Simulation summary

We ran DFT-r2SCAN on a zirconium dopant on a gallium site (ZrGa) in cubic ordered Ga₀.₈₇₅Al₀.₁₂₅As in F4̄3m (an ordered alloy, on the 24g site with 4 As neighbours at a mean 2.46 Å) and found that its nearest-neighbour distance d_NN of Zr (neighbour: As), charge +1 is 2.60 Å, its off-center displacement of Zr (charge state +1) is 0.13 Å, its nearest-neighbour distance d_NN of Zr (neighbour: As), charge 0 is 2.61 Å and its off-center displacement of Zr (charge state 0) is 0.05 Å.